* GaNiV₄ [Cmmm, #65]: PBEsol+DMFT calculated energy gap 0.00 eV
* Zn₅CdS₄Se₂ [Pm, #6], Bi-on-Se substitution (site 1 of 2), substitution level 1/4: r2SCAN+D4 (remark: doubtful) net μ_spin per cell 0.104 μ_B, maximum spin magnetic moment on a single atom 0.047 μ_B
* CoCaBaN₂ [C2/m, #12], S-on-N substitution (5-fold site), doped with 8.33% sulfur: DFT (LDA) N(E) within ~0.4 eV of E_F 0.631 states/eV per atom, spin polarization near the Fermi level -23.59 %, net μ_spin per cell 4.59 μ_B, maximum spin magnetic moment on a single atom 0.628 μ_B
* ZnRu₂La₆ [C2/m, #12]: MACE-MPA-0 (machine-learned potential) volume 28.6 Å³ per atom